At the HSE level, Nb substituting for Si in 4H-SiC (4H structure, k site of the Si sublattice, charge-neutral defect, 1 unpaired spin) (remark: rough, as its electronic state depends on the k-points) shows a distance from Nb to C (the nearest C) of 2.00 Å, a distance from Nb to C (the 2nd nearest C) of 2.02 Å, a distance from Nb to C (the 3rd nearest C) of 2.07 Å and a distance from Nb to C (the 4th nearest C) of 2.12 Å.